Q: What does r2SCAN give for C on O's site with added H near the interface of amorphous Al2O3 on β-Ga2O3(-201) (0.8 Å inside β-phase Ga₂O₃ from interface #1) (remark: one site in one model; includes a wider rearrangement of the stack; the passivant doesn't stay bonded at the defect; not checked against measurements)?
A: The binding energy (positive if bound) relative to a free H atom (charge +4 before and after) is 1.68 eV, the binding energy (positive if bound) relative to a free H atom (charge +3 before and after) is 3.50 eV and the binding energy (positive if bound) relative to a free H atom (charge +2 before and after) is 2.77 eV.

Task: estimate the LAK on r2SCAN geometries result for a Zn atom (bonded to 4 O; 2.69 Å from the defect) at interstitial H (charge -1; as H on metal; nearest metals Ga at 1.6 Å, Zn at 1.7 Å, Zn at 2.7 Å, Ga at 2.7 Å and Ga at 3.2 Å) in amorphous Ga-Zn-O with Ga:Zn = 1:1 (remark: such values missed their lab check; a learned potential made the glass; usually not the lowest form at this charge; includes a lasting rearrangement of the glass).
Answer: quadrupole coupling C_Q of ⁶⁷Zn -29.7 MHz

Task: estimate the PBEsol ΔSCF on r2SCAN geometries result for an O atom (bonded to 1 H at 0.99 Å, 1 Ti at 2.04 Å and 2 Hf at 2.25 to 2.51 Å; bonded to the added H; 2.2 Å into the monoclinic HfO2(010) from the electrode's outer plane) at interstitial H (2.1 Å into the monoclinic HfO2(010) from the electrode's outer plane) in a stack of m-phase HfO₂(010) film between TiN(001) contacts with 7.5 added oxygen atoms per square nanometer (remark: atoms' shifts narrowly missed their lab check; one small model of the interface; the oxide's binding energies are probably too high).
Answer: core-level O 1s binding energy (from the Fermi level, calibrated to one measured line) 531.19 eV

Task: estimate the PBEsol result for the band of the bend of OH bonded to two Al (the highest in wavenumber of 3 such; one mode per cell) at the reacting site before the step O-SiMe3* + AlMe3 → O-AlMe2* + SiMe4 (earlier: SiMe3(NMe2) binds at O-H and loses NMe2 as HNMe2) on α-Al₂O₃(0001) (hydroxylated, bridging OH: 15.3 nm⁻²) (computational cell 1.4 nm² in area) (remark: such values missed their lab check in r2SCAN+rVV10).
Answer: harmonic wavenumber 938 cm-1

Task: estimate the r2SCAN+rVV10 on rev-vdW-DF2 geometries result for an ordered monolayer of the alkene C8H7F9 (Si-H* + R-CH=CH2 → Si-CH2CH2R*, R = 1H,1H,2H,2H-perfluorohexyl) on (111)-oriented silicon passivated with one hydrogen atom on each topmost atom (3.13 molecules/nm², 2 per cell) (remark: not checked against measurements).
Answer: reaction energy per molecule (from the uncoated surface and the gas, negative if favourable) -1.97 eV

Task: estimate the r2SCAN+rVV10 with HSE06 band edges result for Ni on Ga's site in GaAlSb2 in P-4m2 (an ordered alloy) (remark: this method missed its lab check on levels).
Answer: zero phonon line (electron capture at charge 0) 0.68 eV, relaxation energy (electron capture at charge 0) 0.14 eV, mean phonon energy (electron capture at charge 0) 18 meV, lower bound on the Huang Rhys factor (electron capture at charge 0) 7.5, classical barrier to nonradiative capture (electron capture at charge 0) 0.55 eV and emission width at 300 K (electron capture at charge 0) 0.20 eV

Q: What does r2SCAN give for Sc substituting for Ti (ScTi) in anatase TiO₂ in #141 (net spin moment: 0 μB for charge +1, 1 μB for charge 0) (remark: the same atoms are lower as another defect; the spin is unsure; may be a broken-symmetry spin state; the carrier changes its orbital on the way; the host also self-traps holes; from an extrapolated curve; such barriers missed their lab check, and real ones can be far lower)?
A: The classical capture barrier from the configuration-coordinate curves (hole capture at charge 0) is 0.19 eV and the Marcus capture barrier (hole capture at charge 0) is 0.20 eV.

Q: What does PBEsol on HSE06 geometries give for the Ca–F complex (CaZr–FO) in monoclinic ZrO₂ in #14 (charge 0, spin 1/2, on the O site with 3 Zr at a mean 2.09 Å, about C1 symmetry, nucleus: F with 2 Zr at 2.11 to 2.25 Å and 1 Ca at 2.23 Å, part of the defect, 2.95 Å from the atom with the most spin) (remark: this charge is never the stable one; in a test radical the isotropic part was over 25% off the all-electron value)?
A: The isotropic ¹⁹F hyperfine coupling a is -0.66 MHz and the axial ¹⁹F hyperfine coupling b (A∥ = a + 2b) is 3.25 MHz.

Q: What does r2SCAN+rVV10 on r2SCAN geometries give for one impact of a neutral 25 eV Ar atom on (0001) face of α-quartz SiO₂ bearing 9.7 geminal Si–OH per nm², after 2.8 HCl per nm² were added (incident along the normal, on a line that passes 1.88 Å from Cl 2.1 Å above the top and 0.48 Å from H 0.6 Å above the top, slab at 0 K, at the moment of the greatest force on the projectile) (remark: not checked against measurements; one trajectory, not a mean)?
A: The potential energy (relative to the slab at rest and the projectile far away) is 7.58 eV.

Task: estimate the r2SCAN+rVV10//rev-vdW-DF2 result for O₂ on PF₃-precovered Rh(111) (3.0 PF₃/nm²) (slab area 1.01 × 10⁻¹⁴ cm² per cell) (remark: the same calculation in rev-vdW-DF2 missed its lab check on clean surfaces; an adsorbed state may be short-lived; the slab's lower magnetic state isn't used).
Answer: change in adsorption energy from the clean surface (positive if weaker) -0.01 eV

Q: What does ωB97M-V/SMD//B3LYP-D4 give for TS2 of the HF-mediated Si-Si bond cleavage in water for the silicon model cluster Si(OH)₃-SiH₂F (3 further explicit waters, etchant at 1 mol/L, associative path; at this point: Si-Si breaks)?
A: The Si-Si Wiberg bond order (bond to the leaving group) is 0.25, the intrinsic atomic orbital charge on the central Si is 1.90 e and the intrinsic atomic orbital charge on the leaving Si is 0.27 e.

Q: What does DLPNO-CCSD(T)/CBS//B3LYP-D4 plus ωB97M-V/SMD solvation give for F⁻-induced Si–O bond scission in the SiO₂ model cluster SiF₃-OSi(OH)₃ in water (extra explicit waters: 2, etchant: 1 M, mechanism: associative) (remark: this method missed its lab check)?
A: The Gibbs energy of the reactant complex relative to the separated reactants (25 °C) is 2.6 kJ/mol, the Gibbs energy of the first intermediate relative to the separated reactants (adduct, 25 °C) is -50.0 kJ/mol, the Gibbs energy of the second transition state relative to the separated reactants (Si-O forms, 25 °C) is -26.0 kJ/mol, the Gibbs energy of the second intermediate relative to the separated reactants (adduct, 25 °C) is -34.5 kJ/mol, the Gibbs energy of the third transition state relative to the separated reactants (2 H transfers, 25 °C) is 9.6 kJ/mol and the Gibbs energy of the third intermediate relative to the separated reactants (adduct, 25 °C) is -13.6 kJ/mol.

Task: estimate the r2SCAN ΔSCF on r2SCAN+rVV10 geometries result for an N atom (in C4H12NSi; bonded to 2 C and Si) of the adsorbed product of the step SiH2(NEt2)2 → SiH2(NEt2)* + NEt2* on unpassivated germanium (100) in the p(2×2) tilted-dimer structure (adsorption density 0.78 nm⁻²) (remark: not checked against measurements; the product may have lower forms).
Answer: core-level N 1s binding-energy shift (relative to N bonded to 2 C and Si in gaseous SiH2(NEt2)2) -0.73 eV, initial-state part of the N 1s shift (relative to N bonded to 2 C and Si in gaseous SiH2(NEt2)2) 0.84 eV and final-state (screening) part of the N 1s shift (relative to N bonded to 2 C and Si in gaseous SiH2(NEt2)2) -1.57 eV

Task: estimate the DD-PBE0 on r2SCAN geometries result for an extra Mo atom in amorphous SiO2 of low density (mean over cells' lowest sites) (remark: not checked against measurements; the glass is a bond-switching model).
Answer: transition level above valence band (+2/+1) 5.33 eV and transition level above valence band (+1/0) 7.13 eV

Task: estimate the TASK result for N_O defect near the interface between amorphous Al₂O₃ and the amorphous InGaZnO₄ beneath it (depth in a-InGaZnO₄ = 6.5 Å, relative to interface 1) (remark: one site in one model; a metastable level in HSE06; the glass itself may hold the carrier; includes a wider rearrangement of the stack; an unsure charge correction; its depth differs with its charge; the same calculation in HSE06 missed its lab check).
Answer: transition level above valence band of amorphous InGaZnO4 (+7/+6) 1.54 eV

Q: What does r2SCAN ΔSCF on r2SCAN+rVV10 geometries give for a C atom (bonded to H and 2 O) of intact adsorbed HCOOH on amorphous HfO2 with 6.7 F per nm² (coverage 0.84 per nm²) (remark: its lab check passed, but had no case like this; one small patch, and a learned potential made the glass; the surface is metastable, as it has a lower form; at best metastable, as a reacted form is lower; a bond of the surface opens; less sure, as electrons probably drifted into a level that the hole pulls down)?
A: The core-level C 1s binding energy (from the vacuum level of the adsorbate-free surface, calibrated to one measured line) is 294.91 eV.